Computed values

Calculations on the reaction Si-H + H2 → Si-H + H2 of one molecule with one Si-H bond in amorphous Si₅₂N₅₆H₁₆ (a model of Si-rich SiN:H at 13 at.% H concentration) (at one 1.48 Å bond picked for a low product, with the attacked Si bonded to 2 H and 2 N, and the leaving H to 1 Si, with the molecule beside it, before it reacts) with r2SCAN+rVV10 (remark: the glass is a bond-switching model) yield a Si···H separation of the attacked centre and the leaving atom of 1.48 Å, a Si–H distance (attacked atom to the molecule's attacking atom) of 3.33 Å, a distance of the transferred hydrogen from the incoming molecule's attacking hydrogen of 0.75 Å and a d(H_leaving–H_transferred) of 2.22 Å.

Calculations on the reaction Si-H + HBr → Si-Br + H2 of one molecule with one Si-H bond in a-SiCN:H (21 at.% H, Si₄₆N₃₂C₂₆H₂₈) (at one 1.5 Å bond picked as typical, with the attacked Si bonded to H at 1.50, C at 1.82, C at 1.84 and C at 1.88 Å, and the leaving H to 1 Si, with the molecule beside it, before it reacts) with r2SCAN+rVV10 (remark: the glass is a bond-switching model; other bonds change too) yield a Si···H separation of the attacked centre and the leaving atom of 1.49 Å, a distance of the molecule's bromine atom from the attacked silicon atom of 3.64 Å, an interatomic distance between the reacting molecule's Br and the migrating H of 1.44 Å and a d(H_leaving–H_transferred) of 2.11 Å.